Computed values

| Compound | Space group | Case | Theory | Remark | Near-Fermi-level density of states (DOS, window half-width ≈ 0.2 eV) [states/eV per atom] |
|---|---|---|---|---|---|
| MoW$_2$ (110) surface | I4/mmm, no. 139 | 11.1 Å thick | PBEsol | - | 0.785 |
| PdZn$_3$ (100) surface | I4/mmm, no. 139 | 9.4 Å thick | SG4 | doubtful | 0.251 |
| Ca2Pd3Sb | P63/mmc | (10-10) surface, 14.5 Å film | PBEsol | - | 0.524 |
| La$_2$Sc | R32, no. 155 | - | r²SCAN | - | 1.481 |